Computed values

Zn on Si's site in 4H-SiC in P63mc (4H polytype, charge -1, spin 1/2, on the hexagonal site of Si, about Cs symmetry, nucleus: Si with 4 C at 1.85 to 1.89 Å, 1.85 Å from the atom with the most spin) was studied in DD-PBE0 on HSE06 geometries, where its spin density integrated over the atom's Voronoi cell equals 0.004 electrons. Within r2SCAN on HSE06 geometries, a gallium-vacancy complex in c-silicon (charge 0, spin 1/2, about Cs symmetry, nucleus: Si with 4 Si at 2.35 to 2.37 Å, 5.95 Å from the atom with the most spin, mean of 2 alike) is found to have a spin density integrated over the atom's Voronoi cell of 0.024 electrons. Within PBEsol on HSE06 geometries, a hydrogen interstitial defect paired with a silicon-on-nitrogen antisite defect in beta-silicon nitride in P63/m (charge +1, spin 1/2, on the N site with 3 Si at a mean 1.74 Å, about Cs symmetry, nucleus: Si with 4 N at 1.68 to 1.97 Å and 1 Si at 2.36 Å, 2.36 Å from the atom with the most spin) (remark: this charge is never the stable one) is found to have a spin density integrated over the atom's Voronoi cell of 0.118 electrons. A nitrogen substitutional on oxygen in rutile tin dioxide in P42/mnm (charge +3, spin 1, about C1 symmetry, nucleus: Sn with 6 O at 1.96 to 2.30 Å, 3.15 Å from the atom with the most spin) was studied in PBEsol on HSE06 geometries (remark: this charge is never the stable one), where its spin density integrated over the atom's Voronoi cell equals 0.012 electrons.